Simulation summary

We ran DFT (PBEsol) on a phosphorus-on-oxygen substitution in MgO (Fm-3m) (substitution level 1/16) and found that its substitution energy is 9.64 eV.